Simulation summary

formula, symmetry, method, spin contribution to the magnetization [T]
Cr-Fe-Rh compound Cr2Fe3Rh4, "C2/m, no. 12", r²SCAN + SOC, 0.43
Ni7Ge, Fm-3m, r²SCAN + SOC, 0.51
Zr-Mn-Ru compound Zr4MnRu3, "P4/mmm, no. 123", r²SCAN + SOC, 0.16
WCo7, Fm-3m, r²SCAN + SOC, 1.15